Computed values

- monoclinic HfO2 [P21/c], vacancy of O next to a vacancy of O, charge -2, on the O site with 4 Hf at 2.14 to 2.25 Å: r2SCAN meta-GGA (remark: such values missed their lab check, which had only other elements; the ground state's spin is unsure; the frozen core may make Hf's shifts 10 to 20% too large) initial-state Hf 4f binding-energy shift from the perfect crystal (mean over 2 atoms 1.6 Å from the defect's centre) -1.48 eV, initial-state Hf 4f binding-energy shift from the perfect crystal (mean over 2 atoms 2.8 Å from the defect's centre) -1.06 eV, initial-state Hf 4f binding-energy shift from the perfect crystal (mean over 2 atoms 3.3 Å from the defect's centre) -0.53 eV